2×1-reconstructed clean Si(001), reaction SiH4(g) → SiH3* + H* (dissociative adsorption) at the two atoms of one dimer (bare Si and bare Si), surface cell area 2.36 nm² by transition-state theory on r²SCAN+rVV10 (remark: this method missed its lab check on barriers) → common logarithm of the barrier-crossing frequency per free site, in s⁻¹, from the gas at 1 Torr and 400 °C 3.7, common logarithm of the barrier-crossing frequency per free site, in s⁻¹, from the gas at 1 Torr and 600 °C 3.6, common logarithm of the barrier-crossing frequency per free site, in s⁻¹, from the gas at 1 Torr and 800 °C 3.5, common logarithm of the barrier-crossing frequency per free site, in s⁻¹, from the gas at 1 Torr and 1000 °C 3.5, log10 of the rate coefficient in s⁻¹ for crossing the barrier out of the adsorbed state at 400 °C 10.4, log10 of the rate coefficient in s⁻¹ for crossing the barrier out of the adsorbed state at 600 °C 10.7
a-SiO₂ (4.1 OH/nm²), etch step (*O)SiF3 + COF2(g) → *OCOF + SiF4(g) (COF2 breaking the last Si-O back bond; once the site has reacted with 2 HF), four-coordinate Si site, Si-F = 1.56/1.57/1.57 Å and Si-O = 1.60 Å in the initial state, 1.60 Å bond dissociates, 1.45 nm² periodic cell by transition-state theory on HSE06-D3(BJ)//r²SCAN+rVV10 (remark: r2SCAN+rVV10 missed its lab check on barriers; one patch of a glass that a learned potential made; one site of one small amorphous model; the surface is metastable, as it has a lower form) → log10 of the elementary-step rate per free surface site in s⁻¹ from the gas at p = 1 Torr and T = 25 °C -26.1, log10 of the elementary-step rate per free surface site in s⁻¹ from the gas at p = 1 Torr and T = 250 °C -14.8, log10 of the elementary-step rate per free surface site in s⁻¹ from the gas at p = 1 Torr and T = 600 °C -8.6, common logarithm of the rate coefficient in s⁻¹ for crossing the barrier from the adsorbed state at 25 °C -21.3, common logarithm of the rate coefficient in s⁻¹ for crossing the barrier from the adsorbed state at 250 °C -7.6, common logarithm of the rate coefficient in s⁻¹ for crossing the barrier from the adsorbed state at 600 °C -0.2
β-Si₃N₄(0001) substrate with reactive-site densities of 6.0 OH/nm² and 6.0 NH/nm², reaction O-H* + HfCl4 → O-HfCl3* + HCl (first ligand exchange), surface cell area 1.50 nm² by transition-state theory on r²SCAN+rVV10 (remark: this method missed its lab check on barriers; a lower path may exist; the products lie above the transition state) → common logarithm of the barrier-crossing frequency per free site, in s⁻¹, from the gas at 1 Torr and 200 °C -1.6, common logarithm of the barrier-crossing frequency per free site, in s⁻¹, from the gas at 1 Torr and 300 °C -1.3, common logarithm of the barrier-crossing frequency per free site, in s⁻¹, from the gas at 1 Torr and 400 °C -1.1, log10 of the rate coefficient in s⁻¹ for crossing the barrier out of the adsorbed state at 100 °C -3.1, log10 of the rate coefficient in s⁻¹ for crossing the barrier out of the adsorbed state at 200 °C 0.1, log10 of the rate coefficient in s⁻¹ for crossing the barrier out of the adsorbed state at 300 °C 2.3
hydrogen-covered silicon (001) 2×1 surface, reaction SiHCl(g) + H* → SiH2Cl* (insertion in a surface bond) at a surface Ge atom next to Si, surface cell area 2.36 nm² by transition-state theory on ωB97M-V//r²SCAN+rVV10 (remark: not checked against measurements; a lower path may exist) → common logarithm of the barrier-crossing frequency per free site, in s⁻¹, from the gas at 1 Torr and 400 °C 3.7, common logarithm of the barrier-crossing frequency per free site, in s⁻¹, from the gas at 1 Torr and 600 °C 3.3, common logarithm of the barrier-crossing frequency per free site, in s⁻¹, from the gas at 1 Torr and 800 °C 3.1, common logarithm of the barrier-crossing frequency per free site, in s⁻¹, from the gas at 1 Torr and 1000 °C 3.0, log10 of the rate coefficient in s⁻¹ for crossing the barrier out of the adsorbed state at 400 °C 9.7, log10 of the rate coefficient in s⁻¹ for crossing the barrier out of the adsorbed state at 600 °C 10.5